First-principles data

Q: What does HSEsol give for the (11-20) surface of V4Cr2Mn3 in P-3m1 (8.0 Å film) (remark: doubtful: it includes the strain energy of another functional's geometry)?
A: The surface energy per unit area is 3.8 J/m^2.

Q: What does DFT (PBEsol) give for IrRhAl4 in C2/m?
A: The elastic Debye temperature θD is 507.8 K.

Task: estimate the r2SCAN meta-GGA result for the (010) surface of AuSn3Sb in P21/c (6.7 Å film).
Answer: density of states within about 0.2 eV of the Fermi energy 0.329 states/eV per atom

Task: estimate the HSE06 hybrid DFT result for hexagonal ScCuIn in #189.
Answer: density of states within about 0.2 eV of the Fermi energy 0.276 states/eV per atom

Q: What does r2SCAN+rVV10 give for a substitutional selenium impurity at the nickel site in γ-Ni2SiO4 (1 of 8 replaced)?
A: The M_tot per cell is 14 μ_B and the largest on-site spin moment is 1.694 μ_B.

Q: What does MACE-MPA-0 (machine-learned potential) give for tetragonal MgPt4Pd4 in #139?
A: The elastic stiffness coefficient c44 is 96.79 GPa, the ν (Hill average) is 0.343, the vL (polycrystal) is 4.205 km s⁻¹, the polycrystalline shear wave velocity is 2.053 km s⁻¹ and the elastic Debye temperature θD is 275.5 K.

Task: estimate the r2SCAN meta-GGA result for the (10-10) surface of trigonal Ti3Co2Cu in #164 (d_slab = 10.9 Å) (remark: doubtful).
Answer: calculated band gap 0.0 eV

Task: estimate the SevenNet-0 (machine-learned potential) result for the (001) surface of Ti6CrGa5 in Immm (12.0 Å film).
Answer: surface energy per unit area 1.4 J/m^2

Task: estimate the WC result for a substitutional hafnium impurity at the zirconium site (11-fold site) in trigonal Zr6AuBi2 in #157 (1 of 18 replaced) (remark: doubtful: it includes the strain energy of another functional's geometry).
Answer: substitutional energy 0.4 eV

Task: estimate the DFT (PBEsol) result for the neutral nitrogen interstitial in hexagonal BaRh6Ge4 in #187 (33-site supercell).
Answer: density of states within about 0.4 eV of the Fermi energy 0.410 states/eV per atom

Q: What does DFT (PBEsol) give for rhombohedral BaMgS2O8 in #148?
A: The calculated band gap is 6.1 eV.

Task: estimate the HSE06 hybrid DFT result for neutral antisite hafnium on the zirconium sublattice in trigonal Hf3ZrSb2As2 in #156 (32-site supercell).
Answer: density of states within about 0.4 eV of the Fermi energy 0.229 states/eV per atom

Task: estimate the r2SCAN meta-GGA result for the (0001) surface of rhombohedral FeRh4Si2 in #166 (d_slab = 6.6 Å).
Answer: density of states within about 0.2 eV of the Fermi energy 0.604 states/eV per atom, spin polarization ratio near the Fermi energy -51.47 % and largest on-site spin moment 3.330 μ_B

Q: What does r2SCAN meta-GGA give for a substitutional carbon impurity at the nitrogen site in marcasite-type RuN2 (dopant: C, 25%)?
A: The density of states within about 0.4 eV of the Fermi energy is 0.397 states/eV per atom.

Task: estimate the rMS-RPBEl result for a substitutional hafnium impurity at the copper site in β-PdCu (1 of 16 replaced).
Answer: density of states within about 0.4 eV of the Fermi energy 0.554 states/eV per atom

Q: What does HSE06 hybrid DFT give for a substitutional sulfur impurity at the oxygen site (6-fold site) in cubic Sr6ZrO8 in #225 (dopant: S, 12.5%)?
A: The lattice parameter a is 10.44 angstrom, the average distance from the dopant site to its 6 nearest neighbors is 2.726 angstrom and the atomic volume change ΔΩ/Ω0 is 8.855 %.

Task: estimate the vdW-DF3-opt2 result for monoclinic YSeO3F in #14.
Answer: calculated lowest direct band-gap energy E_dir 4.616 eV

Task: estimate the r2SCAN+D3(BJ) result for a sheet of Ga2SeS in P-3m1 (3 layers) (remark: doubtful).
Answer: ionization potential (IP) 5.7 eV

Q: What does optB88-vdW give for the neutral boron interstitial in orthorhombic SrMg4Ga2 in #65 (42-site supercell)?
A: The density of states within about 0.4 eV of the Fermi energy is 0.396 states/eV per atom.

Task: estimate the r2SCAN meta-GGA result for monoclinic Ba3SrCa2Pd3Ag3 in #5.
Answer: density ρ 5.673 g/cm^3, avg. NN distance rNN 3.018 angstrom, lattice parameter a 10.35 angstrom, unit cell dimension b 11.67 angstrom, length of lattice vector c 6.403 angstrom and lattice parameter β (conventional cell) 112.3 °

Q: What does PBEsol+SOC give for the neutral oxygen interstitial in tetragonal Ag5InF8 in #82 (28-site supercell)?
A: The M_tot per cell is 2.028 μ_B, the largest on-site spin moment is 0.659 μ_B and the largest absolute orbital contribution to an atom's magnetic moment is 0.065 μ_B.

Task: estimate the PET-OMAD-S (machine-learned potential) result for tetragonal MgAg2TiS4 in #82.
Answer: bulk modulus B 63 GPa

Task: estimate the PET-OMat-S (machine-learned potential) result for a neutral Cl vacancy in a sheet of LuHCl (24-atom cell, from the pure elements).
Answer: ΔEf 3.9 eV

Task: estimate the BEEF-vdW result for the (110) surface of cubic MnCu2Ga in #225 (d_slab = 4.1 Å) (remark: doubtful).
Answer: spin polarization ratio near the Fermi energy -14.70 %

Q: What does WC give for a (110) film of BaPdS2 (about 11 Å thick, with Pb for the outermost Ba)?
A: The ionization potential (IP) is 4.8 eV.

Task: estimate the HSE06 hybrid DFT result for the (010) surface of Ba2IrPdIn4 in Amm2 (4.5 Å film) (remark: doubtful: it includes the strain energy of another functional's geometry).
Answer: surface energy per unit area 0.8 J/m^2

Task: estimate the DFT (PBEsol) result for Pd9AgSn2 in P4/mmm.
Answer: density of states within about 0.4 eV of the Fermi energy 0.785 states/eV per atom

Q: What does GAM give for the (110) surface of monoclinic Au2Ag8Zn in #12 (d_slab = 7.8 Å)?
A: The calculated band gap is 0.0 eV.

Task: estimate the PBEsol+D3(BJ) result for a substitutional carbon impurity at the oxygen site in ilmenite CdSnO3 in #148 (1 of 24 replaced).
Answer: calculated energy separation between the highest filled and lowest empty states 0.322 eV

Task: estimate the HISS result for the (110) surface of Ti3FeRh2 in P4/mmm (8.2 Å film).
Answer: density of states within about 0.2 eV of the Fermi energy 0.573 states/eV per atom

Task: estimate the HSE06 hybrid DFT result for MgCu2SnSe4 in I-42m (remark: doubtful).
Answer: calculated largest energy gap near the Fermi level 0.973 eV

Task: estimate the DFT (PBEsol) result for a neutral Ag-on-La antisite (17-fold site) in La3Ag5Zn6 in C2/m (28-atom cell, from the pure elements).
Answer: ΔEf 2.1 eV